DFT results

crystal & case & method & remark & C_Q(¹⁷O) [MHz] & asymmetry parameter of the nuclear quadrupole interaction \\
\hline
non-crystalline In–Ga–Zn oxide with [In]:[Ga]:[Zn] = 3:2:1 & O atom (bonded to 3 In; 2.05 Å from the defect) at interstitial H (charge +1; as a hydroxyl; nearest metals Zn at 2.3 Å, In at 2.4 Å, In at 2.6 Å, In at 2.7 Å and In at 3.5 Å) & r²SCAN & such values missed their lab check; a learned potential made the glass & 4.77 & 0.16 \\